First-principles data

Ba₃Nb₂SnO₉ in P4/mmm, #123 by PBEsol -> density 6.939 g/cm³, mean distance to the nearest neighbour 2.208 Å, lattice constant a 4.084 Å, lattice constant c 12.35 Å, mean distance from the Nb site to its 6 nearest neighbours 2.041 Å